Simulation summary

With PBEsol, we obtain for YSc2BN4 (I4/mmm) an elastic constant C33 of 669.8 GPa, an elastic constant C44 of 72.94 GPa, a Poisson's ratio (Hill average) of 0.262, a longitudinal speed of sound in a polycrystal of 8.081 km/s, a transverse speed of sound in a polycrystal of 4.587 km/s and an elastic Debye temperature of 677.2 K.
With LAK, we obtain for HfSiC2 (P-4m2) an energy of formation of -0.08 eV per atom.
Calculations on BaN2 (I4/mmm) with PBEsol (remark: without LO-TO splitting) yield a top optical phonon of 1577 cm⁻¹.
Calculations on PtAuCu2Zn4 (Pmmm) (constrained to the CoAuCu2Zn4 lattice) with WC yield a density of states within about 0.2 eV of the Fermi level of 0.263 states/eV per atom.
With PBE, we obtain for Cs2LiVP2 (Ibam) a largest spin moment on one atom of 1.080 μB.
Calculations on LiBiV4O12 (P-1) (at 7.5 GPa) with r2SCAN (remark: doubtful) yield a mean electron mass of 2.15 electron masses.
Calculations on PdRuFe4 (Cmme) with MACE-MPA-0 (machine-learned potential) yield a volume of 13.2 Å³ per atom.
Calculations on LaLuSi2O7 (C2) (applied [100]–[010] shear of +4.5%) with PBE yield an energy relative to the unstrained cell of 3.593 meV/atom and a shear stress of 1.852 GPa.
In the lab, unstrained AlSb (F-43m) shows a Young's modulus of 83 GPa (polycrystal, 298 K). In the lab, unstrained AlSb (zincblende, F-43m) shows a shear modulus of 31.1 GPa (isotropic polycrystal average). With r2SCAN, we obtain for wurtzite AlSb (constrained to the GaSb lattice) a shear modulus (Hill average) of 31.90 GPa, a Young's modulus (Hill average) of 81.72 GPa, an elastic constant C11 of 109.4 GPa, an elastic constant C12 of 43.58 GPa and an elastic constant C13 of 31.41 GPa.
Calculations on a nanosheet of WSSe (+2% in-plane biaxial strain) with RPBE (remark: without LO-TO splitting) yield a top optical phonon of 389 cm⁻¹.
With SevenNet-0 (machine-learned potential), we obtain for V3W (Fm-3m) (remark: without LO-TO splitting) a top optical phonon of 188 cm⁻¹.
Calculations on a sheet of SnSe with optB86b-vdW (remark: doubtful) yield a hole mass (harmonic mean over directions) of 0.102 m_e.
With r2SCAN, we obtain for NiPd (R-3m) (constrained to the NiFe lattice) a theoretical band gap of 0.00 eV.
Calculations on SnSi5Ge6 (Pmm2) with PBE0@PBE (remark: doubtful: the step to a band edge, which was taken from another method's bands, may not hold here) yield a theoretical smallest direct gap of 1.448 eV.
With r2SCAN, we obtain for K2NiF4-type Ca2SiO4 (-1% biaxial strain parallel to (110)) an energy relative to the unstrained cell of 3.129 meV/atom and a mean in-plane stress, positive in tension of -4.370 GPa.
With PBEsol, we obtain for CuZn2GaS4 (I-42m) (-0.75% uniaxial strain along [001]) a theoretical band gap of 1.30 eV.